First-principles data

bare Ru(0001) surface, MoCl5 adsorbed on a full inhibitor layer of (dimethylamino)trimethylsilane (bound by SiMe3(NMe2) → SiC5H14N* + ½ H2; 1.9 per nm²), 1.57 nm² surface unit cell by r²SCAN+rVV10 (remark: the inhibitors move aside, over an unknown barrier) -> shortest adsorbate–surface Cl–Ru distance (Cl of the adsorbate, Ru of the surface) 2.41 Å, shortest adsorbate–surface Mo–Ru distance (Mo of the adsorbate, Ru of the surface) 2.49 Å, h(Mo) of the precursor above the uppermost heavy atom of the unperturbed layer -2.4 Å, Bader net charge of the adsorbate -1.38 e